Simulation summary

Q: What does r2SCAN+rVV10//rev-vdW-DF2 give for cleavage of hydrogen from surface-bound CH3CCH2, with CH3CCH and H both staying adsorbed, on C54-TiSi2(111) terminated by silicon (remark: the same calculation in rev-vdW-DF2 missed its lab check)?
A: The reaction barrier measured from the adsorbed reactant is 0.69 eV.

Task: estimate the r2SCAN+rVV10//rev-vdW-DF2 result for the elementary step (CH3)3CNH* + * → (CH3)3CN* + H* on Mo5Si3(110) with Si termination (remark: the same calculation in rev-vdW-DF2 missed its lab check).
Answer: reaction barrier measured from the adsorbed reactant 1.30 eV

Q: What does rev-vdW-DF2 give for the reaction cyclo[C(CH2CH3)CH2CH2CH2CH2]* → cyclo[C(CH2CH3)CH2CH2CH2CH]* + H* on Mo(110) (remark: this method missed its lab check)?
A: The reaction barrier measured from the adsorbed reactant is 0.15 eV.

Task: estimate the optB88-vdW//rev-vdW-DF2 result for NO* + * → N* + O* on Al-terminated θ-CuAl2(001), with * a surface site (remark: the same calculation in rev-vdW-DF2 missed its lab check; the saddle has no imaginary mode on a rigid slab; the surface itself rearranges).
Answer: reaction barrier measured from the adsorbed reactant 0.08 eV

Q: What does RPBE//rev-vdW-DF2 give for the C2H5* → CH3* + CH2* step on the Ni/Si-terminated NiSi(010) slab (bulk axes ordered b < a < c)?
A: The reaction barrier measured from the adsorbed reactant is 2.23 eV.

Task: estimate the r2SCAN+rVV10//rev-vdW-DF2 result for the reaction HI* → H* + I* on Si-terminated hexagonal MoSi2(10-11) (remark: the same calculation in rev-vdW-DF2 missed its lab check).
Answer: reaction barrier measured from the adsorbed reactant 0.05 eV and transition-state energy referenced to the vapour-phase reactant -0.26 eV

Task: estimate the RPBE//rev-vdW-DF2 result for Al–Cp bond cleavage in CpAl(CH3CH(CH2)CH3)2* yielding Al(CH3CH(CH2)CH3)2* and surface-bound Cp on the Al/Sc termination of Al3Sc(111) (remark: the reactant is unbound in this method, so this means little).
Answer: reaction barrier measured from the adsorbed reactant 0.02 eV

Task: estimate the RPBE//rev-vdW-DF2 result for the reaction IrF* → Ir* + F* on Ir(211) precovered with 5.5 F per nm² (1.09 nm² cell) (remark: the barrier may be too high, as the path starts above the reactants' lowest state).
Answer: reaction barrier measured from the adsorbed reactant 2.12 eV and transition-state destabilization relative to the clean surface, both energies referenced to the gas (positive = less stable) 2.11 eV

Task: estimate the optB88-vdW//rev-vdW-DF2 result for the decomposition of surface-bound AlF3 to surface-bound AlF2 and fluorine adatom on Rh(111) (remark: the same calculation in rev-vdW-DF2 missed its lab check).
Answer: reaction barrier measured from the adsorbed reactant 1.19 eV and transition-state energy referenced to the vapour-phase reactant -0.13 eV

Task: estimate the r2SCAN+rVV10//rev-vdW-DF2 result for the elementary step CH3O* + * → CH3* + O* on RuAl(100) with Al termination (remark: the same calculation in rev-vdW-DF2 missed its lab check).
Answer: reaction barrier measured from the adsorbed reactant 1.79 eV

Q: What does optB88-vdW//rev-vdW-DF2 give for the reaction MoNBr* → MoN* + Br* on Mo/N-terminated β-Mo2N(001) (remark: the same calculation in rev-vdW-DF2 missed its lab check; the saddle has no imaginary mode on a rigid slab)?
A: The reaction barrier measured from the adsorbed reactant is 0.65 eV.

Q: What does rev-vdW-DF2 give for the reaction Ti(C6H6)(NH3)* → Ti(NH3)* + C6H6* on N/Ti-terminated TiN(100) (remark: this method missed its lab check)?
A: The reaction barrier measured from the adsorbed reactant is 1.68 eV.

Task: estimate the RPBE//rev-vdW-DF2 result for the decomposition of surface-bound CF3C(O)CHC(CF)O to surface-bound CC(O)CHC(CF3)O and fluorine adatom on Ru(0001).
Answer: reaction barrier measured from the adsorbed reactant 0.52 eV

Q: What does RPBE//rev-vdW-DF2 give for the reaction CH3CH(CH3)CH3* → CH3CH(CH2)CH3* + H* on Al/Ni-terminated NiAl(110) (remark: the reactant is unbound in this method, so this means little)?
A: The reaction barrier measured from the adsorbed reactant is 1.61 eV.

Q: What does rev-vdW-DF2 give for the reaction W((CH3)3CN)* → W(CH3C(CH2)(CH3)N)* + H* on Si-terminated tetragonal WSi2(112) (remark: this method missed its lab check)?
A: The reaction barrier measured from the adsorbed reactant is 1.87 eV.

Q: What does rev-vdW-DF2 give for the elementary step SiHF2* + * → SiF2* + H* on Mo3Si(110) with Si termination (remark: this method missed its lab check)?
A: The reaction barrier measured from the adsorbed reactant is 0.40 eV.

Q: What does r2SCAN+rVV10//rev-vdW-DF2 give for CuCl* + * → Cu* + Cl* on Cu(111), with * a surface site (remark: the same calculation in rev-vdW-DF2 missed its lab check; it probably has a faster way to split)?
A: The reaction barrier measured from the adsorbed reactant is 0.19 eV and the transition-state energy referenced to the vapour-phase reactant is -2.75 eV.

Task: estimate the RPBE//rev-vdW-DF2 result for the reaction CCCCC* → CCC* + C2* on Al/Rh-terminated RhAl(110).
Answer: reaction barrier measured from the adsorbed reactant 1.90 eV

Q: What does RPBE//rev-vdW-DF2 give for the reaction Ta(CH3OH)(CH3O)(NH)* → Ta(CH3O)(NH)* + CH3OH* on N-terminated ε-TaN(10-11)?
A: The reaction barrier measured from the adsorbed reactant is 0.35 eV.

Task: estimate the r2SCAN+rVV10//rev-vdW-DF2 result for the elementary step SiBrI2* + * → SiBrI* + I* on NbSi2(10-12) with Si termination (remark: the same calculation in rev-vdW-DF2 missed its lab check).
Answer: reaction barrier measured from the adsorbed reactant 0.07 eV

Q: What does r2SCAN+rVV10//rev-vdW-DF2 give for conversion of the ring species cyclo[CCHCH2CH2CHCH]* to cyclo[CCHCH2CHCHCH]* with release of H* onto Co(0001) (remark: the same calculation in rev-vdW-DF2 missed its lab check)?
A: The reaction barrier measured from the adsorbed reactant is 0.33 eV.

Q: What does r2SCAN+rVV10//rev-vdW-DF2 give for CH2OH* → CH2* + OH* on Hf/N-terminated HfN(100) (remark: the same calculation in rev-vdW-DF2 missed its lab check; the program warned about an electronic state)?
A: The reaction barrier measured from the adsorbed reactant is 0.51 eV.

Q: What does RPBE//rev-vdW-DF2 give for the reaction cyclo[CCCH2CHCHCCHCH]* → cyclo[CCCH2CHCCCHCH]* + H* on Al/Ir-terminated IrAl(110)?
A: The reaction barrier measured from the adsorbed reactant is 1.12 eV.

Q: What does r2SCAN+rVV10//rev-vdW-DF2 give for the elementary step CH2NH2* + * → CHNH2* + H* on NiSi2(111) with Si termination (remark: the same calculation in rev-vdW-DF2 missed its lab check)?
A: The reaction barrier measured from the adsorbed reactant is 1.40 eV.